compound & system & functional & remark & result \\
\hline
hydroxylated wurtzite ZnO(0001), with 5.6 bridging OH per nm² & surface Zn atom (bonded to 3 O, and to S of the adsorbate; 1.4 Å below the adsorbate-free surface's top heavy atom) beside intact adsorbed H2S, coverage 0.92 per nm² & HSE06 ΔSCF on r2SCAN+rVV10 geometries & its lab check passed, but had no case like this; the slab has an unscreened polarization field; the slab's own field lowers the top's lines by roughly 0.2 eV against the substrate's; its calibration, in a metal, may not carry over; at best metastable, as a reacted form is lower; a bond of the surface opens & Zn 2p3/2 BE (vs. E$_{vac}$ of the adsorbate-free surface, one-point calibration to experiment) 1024.56 eV \\
AlCl3* → AlCl2* + Cl* elementary reaction on Al-terminated Al3Ta ((110) facet) with an Cl precoverage of 8.6 per nm² & surface cell area 1.4 nm² & rev-vdW-DF2 & this method missed its lab check on clean surfaces' barriers; the surface itself rearranges; the layer rearranges into a higher form than its reference, and a lower one may exist; an adsorbed state may be short-lived; the layer has a lower arrangement that the search missed; the barrier may be far too high, as the path may not begin at the reactant's lowest pose; may include a further rebuilding of the surface; no saddle, and the path may rise further & ΔE$_{max}$ of the proposed path vs. adsorbed reactant 1.08 eV \\
the aqueous reaction Si(OH)3(SiH2CH3) + HF → SiH3(CH3) + SiF(OH)3 & undissociated molecules at 1 mol/L in pure water, no explicit solvent & r2SCAN-D4/SMD//B3LYP-D4 & checked against only a few measurements; the continuum hydrates HF too weakly & change in Gibbs energy on reaction at 25 °C -164.8 kJ/mol \\
the gas-phase ligand exchange InF3 + Si(CH3)3(N(CH3)2) → In(N(CH3)2)F2 + SiF(CH3)3 & - & r2SCAN-D4//ωB97X-D3(BJ) & not checked against measurements & molar reaction enthalpy Δ$_r$H at T = 298 K -69.5 kJ/mol \\